r²SCAN gives ordered Sr<sub>0.5</sub>Ca<sub>0.5</sub>P<sub>2</sub> (C2) (remark: doubtful: the k-mesh, or the interpolation on it, may be too coarse) an electronic density of states near the Fermi level (within about 0.2 eV) of 0.235 states/eV per atom.

HSE06 predicts that Ti2Co3NiSiGe3 (P1) (-1% uniaxial strain along [100]) has an electronic density of states near the Fermi level (within about 0.2 eV) of 0.400 states/eV per atom, a strain energy E<sub>s</sub> of 1.066 meV atom⁻¹ and a uniaxial tensile stress (negative in compression) of -2.734 GPa.

r²SCAN predicts that Ti<sub>2</sub>Ni<sub>5</sub> (R-3m) has an electronic density of states near the Fermi level (within about 0.2 eV) of 0.996 states/eV per atom, a spin polarization near E<sub>F</sub> of -40.31 % and a largest local magnetic moment (spin contribution) of 0.823 μ_B.

LDA gives LaGa<sub>2</sub> (P6/mmm) an electronic density of states near the Fermi level (within about 0.2 eV) of 0.605 states/eV per atom and a mean carrier speed at the Fermi energy of 4.237 10⁵ m/s.

HSE06 gives Ti<sub>2</sub>TaV<sub>3</sub>C<sub>4</sub> (P-3m1) an electronic density of states near the Fermi level (within about 0.2 eV) of 0.316 states/eV per atom, a spin polarization near E<sub>F</sub> of 17.86 % and a largest local magnetic moment (spin contribution) of 1.039 μ_B.

WC predicts that SrAu2P2 (I4/mmm) (on the lattice of SrNi2P2) has an electronic density of states near the Fermi level (within about 0.2 eV) of 0.350 states/eV per atom.

LDA (VWN) gives ZrPt<sub>7</sub> (Fm-3m) (+3% axial strain in the [111] direction) an electronic density of states near the Fermi level (within about 0.2 eV) of 1.008 states/eV per atom.

rev-vdW-DF2 predicts that Pb3Te4 (R-3m) has an electronic density of states near the Fermi level (within about 0.2 eV) of 0.700 states/eV per atom.